## lead diselenide (space group I4/mcm), C replacing Se (C_{Se}), doped with 6.25% carbon
r²SCAN results
a: 6.423 Å
lattice constant c: 7.760 Å
average distance from the dopant atom to the nearest neighboring atom: 1.847 Å
change in cell volume per atom: -2.235 %

## V2Se3, 2D sheet
r²SCAN results
a: 3.213 Å
b-axis length: 18.74 Å
thickness t measured between outermost atomic centres: 4.439 Å